Computed values

r2SCAN+U run on CoAuO₂ [R-3m], T/K = 300 finished: intragranular κ_lat along the a axis (grain size 100 nm) = 47 W m-1 K-1, lattice thermal conductivity along the b axis within a single 100 nm grain = 47 W m-1 K-1, κL along c in a single 100 nm grain = 16 W m-1 K-1